Simulation summary

optB88-vdW predicts that ZnTiO₃ (space group R3̄c) has a hole mass (harmonic mean over directions) of 1.354 m_e.
r2SCAN gives GeSi₂ (space group Imma) a hole mass (harmonic mean over directions) of 0.180 m_e.
PBE gives LaCuS₂ (space group P2₁/c) (-2% uniaxial strain along [010]) a hole mass (harmonic mean over directions) of 0.517 m_e, an energy relative to the unstrained cell of 2.691 meV/atom and a uniaxial stress, positive in tension of -2.083 GPa.
PBE predicts that NaHHf₂O₅ (space group Cm) has a hole mass (harmonic mean over directions) of 1.515 m_e.